Computed values

At the r²SCAN level, WGe2 [I4/mmm, no. 139] shows a unit cell dimension a of 3.323 Å, a cell parameter along the c axis of 8.181 Å, a density of 12.10 g/cc and a mean nearest-neighbour distance of 2.670 Å. In the lab, it shows a = 3.32, c = 8.192 Å (MoSi2 type, Ge-rich limit of homogeneity range, quenched from 77 kbar synthesis, X-ray powder diffraction) and a density of 12.1 g/cm³ (MoSi2 type, X-ray density, Ge-rich limit of homogeneity range, X-ray powder diffraction).